First-principles data

- orthorhombic Sn2Ta (space group Fddd, orthorhombic): LDA density 10.85 g/cm³, energy above competing phases -47 meV/atom, states at Fermi level 0.52 per eV per atom
- FeV16Si7O56 (space group P-1): r2SCAN density 3.04 g/cm³, energy above competing phases 61 meV/atom, cohesive energy 5.91 eV/atom